Rb6Tl3As2P [C2]
functional: HSE06
remark: doubtful: it includes the strain energy of another functional's geometry
energy of mixing from Rb2TlAs and Rb2TlP in the Amm2 structure: 0.163 meV/atom